Simulation summary

formula; symmetry; case; functional; remark; result
baddeleyite-type HfO₂; -; substitutional vanadium on the hafnium site, defects of charge +1 at 1 × 10²⁰ cm⁻³, no scattering by free electrons or holes; PBEsol (partly with r2SCAN force constants) + T-matrix and Boltzmann transport; "the same calculation in r2SCAN missed its lab check on dopants that give free carriers; the defect's scattering is probably a little low; the host's anharmonic force constants fit less well than usual"; "mean phonon-defect scattering rate τ⁻¹ at a frequency of 1.5 THz 2.8 ns⁻¹; mean phonon-defect scattering rate τ⁻¹ at a frequency of 2 THz 10 ns⁻¹; mean phonon-defect scattering rate τ⁻¹ at a frequency of 3 THz 44 ns⁻¹; mean phonon-defect scattering rate τ⁻¹ at a frequency of 4 THz 57 ns⁻¹; mean phonon-defect scattering rate τ⁻¹ at a frequency of 6 THz 81 ns⁻¹; mean phonon-defect scattering rate τ⁻¹ at a frequency of 8 THz 140 ns⁻¹"
bare α-Al2O3(0001); -; recoil ejection of Al from the surface, momentum imparted along the outward normal to the topmost atom, Al, held to the surface by 3 Al-O bonds, 1.37 nm² surface cell at 0 K; RPBE on r2SCAN geometries; not checked against measurements; neutral Al removal energy at frozen geometry 13.05 eV
initially clean GaAs(110) after adsorption of 1.5 Cl atoms per nm²; -; 1.35 nm² supercell; r2SCAN+rVV10; this method missed its lab check on level shifts; "valence band edge of the slab, referenced to the vacuum level -5.59 eV; E_CBM − E_vac of the slab -4.43 eV"
polar orthorhombic (Pca21) HfO2 with Al on 6.25% of the cation sites and compensating vacancies on 1.56% of the O sites; -; (001) film at -3% biaxial strain, one quasi-random Hf30Al2O63 cell, single domain, axis 1 the long one and 3 along the polarization as counted from fluorite; LDA; not checked against measurements; out-of-plane d33,f of a substrate-clamped film -0.24 pm/V
gas-phase dissociation IrMe(CO)3 → Ir(CO)3 + CH3; -; -; ωB97M-V//ωB97X-D3(BJ); not checked against measurements; bond dissociation energy (BDE) at 0 K 2.86 eV
gas-phase reaction Zn(iBu)Cl → ZnHCl + Me2C=CH2; -; -; r2SCAN-D4//PBE0-D3(BJ); not checked against measurements; enthalpy of activation at 298 K (one step) 181.8 kJ/mol
orthorhombic Sr₂Bi₃; Pnna, #52; structure relaxed with r2SCAN, axes chosen so that a > b > c; r2SCAN with spin–orbit coupling; without dispersion, so weakly bound layers or chains may lie too far apart; "ρλ along the a axis at constant λ 151 ×10⁻¹⁶ Ω m²; (ρ₀λ)_b, constant mean free path 35.2 ×10⁻¹⁶ Ω m²; ρλ along the c axis at constant λ 36.5 ×10⁻¹⁶ Ω m²; resistivity scaling figure of merit ρλ (constant-λ approximation, from orientation-averaged σ) 48.1 ×10⁻¹⁶ Ω m²"
amorphous In-Ga-Zn oxide (In:Ga:Zn = 1:1:2); -; "O atom (neighbours Ga at 1.88 Å (which has 4 O), Zn at 1.96 Å (4 O), In at 2.16 Å (4 O), Zn at 2.28 Å (4 O); 2.61 Å from the defect) at an O vacancy holding one H (charge +1; as H on metal; the missing O was bonded to 1 In, 1 Ga and 1 Zn; nearest metals Ga at 1.6 Å, In at 2.1 Å, Zn at 2.4 Å, Zn at 3.2 Å and Zn at 3.3 Å)"; LAK ΔSCF on r2SCAN geometries; "not checked against measurements; a learned potential made the glass; without the cell's charged background, about 0.2 eV higher per unit of positive charge"; O 1s BE shift vs. mean O BE of the defect-free film 0.79 eV
orthorhombic La₂Ru₃Ge₅; Ibam, #72; crystal structure from r2SCAN, cell edges c, a, b in order of increasing length; LAK + Boltzmann transport with a constant mean free path; "the same calculation in r2SCAN missed its lab check; so anisotropic that a polycrystal's value can lie far from the mean"; "ordinary low-field Hall coefficient RH for B ∥ a at 295 K (negative for electrons) 11.2 ×10⁻¹⁰ m³/C; weak-field ordinary Hall coefficient at 295 K with the magnetic field along the b axis 63.3 ×10⁻¹⁰ m³/C; low-field ordinary Hall coeff. (295 K, B ∥ c, n-type negative) -0.974 ×10⁻¹⁰ m³/C; directional mean of the ordinary Hall coefficient for ωcτ ≪ 1 at 295 K (RH < 0 for electrons) 24.5 ×10⁻¹⁰ m³/C"
the gas-phase reaction AlH2(dmap) → AlH2 + dmap; -; dmap: 1-dimethylamino-2-propoxide; rev-vdW-DF2//PBE0-D3(BJ); not checked against measurements; molar enthalpy of reaction at 298 K 508.5 kJ/mol
the gas-phase oxidative addition Ru(CO)3 + CH3CH2I → Ru(C2H5)I(CO)3; -; -; PW6B95-D3(BJ)//ωB97X-D3(BJ); "the same calculation in ωB97M-V missed its lab check on activation energies; a lower saddle may exist; part of the path wasn't followed, so the barrier may be higher; backside and radical paths weren't searched"; enthalpy of activation at 298 K measured from the separated reactants along the singlet path -67.6 kJ/mol
the gas-phase reaction SnHI3 → SnI3 + H; -; -; PBE0-D3(BJ); -; "d(Sn-H) to the leaving ligand in the reactant 1.703 Å; total Wiberg-Mayer bond order to the dissociating ligand 0.86; relaxed bond force constant k_relaxed for the bond that dissociates 223 N/m; total Bader charge of the departing ligand in the reactant complex -0.28 e; electronic dissociation energy with fragments kept at their geometries in the reactant 267 kJ/mol"
amorphous In-Ga-Zn oxide (In:Ga:Zn = 2:2:1); -; O atom (bonded to 3 In and 1 Zn at 2.01 to 2.26 Å), defect-free, quenched sample 1; HSE06 on r2SCAN geometries; "such values missed their lab check; a learned potential made the glass"; ¹⁷O C_Q -1.54 MHz
cubic In₂O₃; -; V(In) center, energetically preferred configuration in each charge state; r2SCAN; not checked against measurements; V_rel (q = 0) 2.0 Å³
gas-phase dissociative attachment (e + HOCO → OH⁻ + CO); -; parent molecule: hydroxyformyl radical; ωB97M-V//ωB97X-D3(BJ); not checked against measurements; thermodynamic threshold (T = 0 K) -0.69 eV
wurtzite InN; P6₃mc, #186; Zn(In) center, defects of charge -1 at 1×10²⁰ cm⁻³, no scattering by free electrons or holes, mean over crystal directions; PBEsol (partly with r2SCAN force constants) + T-matrix and Boltzmann transport; "the same calculation in r2SCAN missed its lab check on dopants that give free carriers; the host's gap nearly or wholly closes in this functional"; lattice thermal conductivity κL at 300 K in the mass-only approximation for defect scattering 82.1 W/(m·K)
reaction Al(CH₃)₃I* + TiI₃* → Al(CH₃)₂I* + Ti(CH₃)I₃* on the Al-terminated Al₃Ti(110) surface; -; -; harmonic transition-state theory on optB88-vdW//rev-vdW-DF2; "the same calculation in rev-vdW-DF2 missed its lab check on barriers; an adsorbate has partly split; only an estimate, as no saddle converged"; common logarithm of the rate constant of the back reaction in s⁻¹ per site, at 300 °C and unit coverages 6.8
one H2 molecule on free-standing graphene with a 21.8° tilt boundary of pentagons and heptagons; -; -; transition-state theory on rev-vdW-DF2 on r2SCAN+rVV10 geometries; "not checked against measurements; rough, by a factor of ten or more; no tunnelling"; "log10(k/s⁻¹) for crossing the permeation barrier, per pore, from the gas at 1 bar and 25 °C -123.2; log10(k/s⁻¹) for crossing the permeation barrier, per pore, from the gas at 1 bar and 400 °C -51.2"
reaction H2O* + O* → 2 OH* on Si-terminated PtSi(011) (axes b < a < c); -; -; rev-vdW-DF2; "not checked against measurements; the surface itself rearranges"; ΔEr (each adsorbed species calculated separately) -2.00 eV
phosphosilicate glass (PSG) with P:Si = 1:8 (Si₃₂P₄O₇₄ model); -; reaction P-O + HF → P-F + H-O of one molecule with one P-O bond, at a single typical bond 1.57 Å long, where the attacked phosphorus has 4 P–O bonds and the leaving oxygen has 1 O–P and 1 O–Si bonds 132° apart; PBE0-D3(BJ) on r2SCAN+rVV10 geometries; "not checked against measurements; the glass is a bond-switching model"; relative energy ΔE of the reactant complex (free gas + empty glass = 0) -0.21 eV
perovskite SrTiO3 with 1 Bi for Sr and 1 Li for Sr in 8 formula units; -; lowest arrangement found, stress-free, space group Pmm2, pseudocubic axes a ≤ b ≤ c; LDA; "not checked against measurements; its symmetry isn't settled; omits the quantum motion that keeps real SrTiO3 non-polar; includes local shifts around the defects"; "average polar displacement of Ti along a 0.000 Å; average polar shift of Ti in the b direction 0.000 Å; polar displacement parallel to c averaged over titanium sites 0.162 Å"
cubic ZnTe; F4̄3m, #216; γ-line for a rigid shift of 1/2[11̄0] on the (111) plane, glide-type plane, not shuffle; r2SCAN; not checked against measurements; "γus (normal and lateral relaxation) 616 mJ/m²; position of the unstable stacking fault as a fraction of the slip vector (normal and lateral relaxation) 0.25"
gaseous CoCl(tmeda); -; name: chloro(tetramethylethylenediamine)cobalt; binary-encounter-Bethe (BEB) theory on Hartree-Fock orbitals with an ωB97M-V threshold; "not checked against measurements; its ionization threshold is unsure; Hartree-Fock's electronic state may differ from DFT's"; "k_ion (Maxwellian electrons, kBT = 2 eV) 1.6e-15 m³/s; k_ion (Maxwellian electrons, kBT = 3 eV) 7.6e-15 m³/s; k_ion (Maxwellian electrons, kBT = 5 eV) 3.7e-14 m³/s; k_ion (Maxwellian electrons, kBT = 10 eV) 1.7e-13 m³/s"
a Si dangling bond (backed by three Si) near the interface of SiO2 on Si0.75Ge0.25(001) strained to Si; -; 0.8 Å into the Si0.75Ge0.25 from interface 2, total charge +1, reaction: Si-H + H in a bond of the channel → bare Si + H2; HISS + transition-state theory with a kT/h prefactor; "one path at one site in one model; the H2 is bound to the site; the reactants have a lower arrangement; the same calculation in HSE06 missed its lab check"; "log10(k_forward [s⁻¹]), ZPE included, at 125 °C 1.1; log10(k_forward [s⁻¹]), ZPE included, at 400 °C 6.2"
t-ZrO₂ (P42/nmc); -; in-plane cell vectors of the polar phase's (111) plane scaled by 0% biaxial strain, own orientation of lowest energy; r2SCAN+rVV10; -; "density (ρ) 6.081 g/cm^3; effective polar-mode frequency 209 1/cm"
gas-phase oxidative addition Mo(CH2CHCH2)Cp(CO) + NH3 → MoH(CH2CHCH2)(NH2)Cp(CO); -; -; ωB97M-V//ωB97X-D3(BJ); -; "ratio of the Eckart tunneling-corrected to the uncorrected rate constant for the highest TS at 100 °C 2.4; ratio of the Eckart tunneling-corrected to the uncorrected rate constant for the highest TS at 200 °C 1.7; ratio of the Eckart tunneling-corrected to the uncorrected rate constant for the highest TS at 300 °C 1.4; ratio of the Eckart tunneling-corrected to the uncorrected rate constant for the highest TS at 400 °C 1.3"
(CH₃)₂NNH₂* dissociation into N(CH₃)₂* and NH₂* on the Hf/N-terminated HfN(100) surface; -; -; optB88-vdW//rev-vdW-DF2; "not checked against measurements; the program warned about an electronic state"; ΔEr (each adsorbed species calculated separately) -2.67 eV
gas-phase ion-pair formation e⁻ + ZrMeCl2 → ZrMeCl⁺ + Cl⁻ + e⁻; -; -; B2GP-PLYP-D3(BJ)//ωB97X-D3(BJ); not checked against measurements; thermodynamic threshold (T = 0 K) 8.54 eV
C₂H₂/Ru(101̄1) adsorption system; -; -; optB88-vdW//rev-vdW-DF2; the same calculation in rev-vdW-DF2 missed its lab check; "adsorbate binding energy (negative = attractive) -3.18 eV; formation energy (reference species: CH₄(g), H₂(g)) 1.25 eV"
hexagonal SiC; P6₃mc, #186; C-site vacancy at the core of an a-type threading edge dislocation, polytype 4H, 1/3⟨11-20⟩(11̄00) slip system, ξ = [0001], minimum-energy core among those found, linear defect density of 1 per 10.1 Å; r2SCAN; "this method missed its lab check in Si; may not be converged with the cell's size; a better reconstructed core would probably bind less"; "dislocation binding energy with the Fermi level at the middle of the band gap, positive if attractive, defect charge +2 in the bulk and 0 at the dislocation core 5.35 eV; binding energy to the dislocation in charge state +2 (positive = attractive) 3.52 eV; binding energy to the dislocation in charge state +1 (positive = attractive) 4.63 eV; binding energy to the dislocation in charge state 0 (positive = attractive) 5.35 eV"
isolated system of one neutral silicon atom and one neutral cesium atom; -; lowest-energy state found, μ > 0 for Cs(δ+) polarity; scalar-relativistic r2SCAN; -; "μ at 0.25 Å separation 1.24 D; μ at 0.3 Å separation 0.19 D; μ at 0.35 Å separation -3.55 D; μ at 0.4 Å separation -2.75 D; μ at 0.45 Å separation -1.92 D; μ at 0.5 Å separation -2.35 D"
Ge(OH)₃-GeH₃ + HO₂⁻ reaction (aqueous Ge-Ge oxidation, cluster model of Ge); -; stepwise oxidation mechanism, 3 additional explicit waters, etchant concentration 1 mol/L; PBE0-D3(BJ)/SMD//B3LYP-D4; this method missed its lab check; "relative Gibbs energy of the pre-reactive complex (25 °C, separated reactants as zero) 4.5 kJ/mol; Gibbs energy of activation Δ‡G for TS1 measured from the isolated reactants (formation of the Ge-O bond, 25 °C) 27.5 kJ/mol; relative Gibbs energy of the intermediate adduct (25 °C, separated reactants taken as zero) 10.0 kJ/mol; relative Gibbs energy of TS2 at 25 °C (forming Ge–O, breaking Ge–Ge and O–O, 2 H transfers, separated reactants = 0) 59.5 kJ/mol; G_rel of the product complex (25 °C, reference: infinitely separated reactants) -352.4 kJ/mol"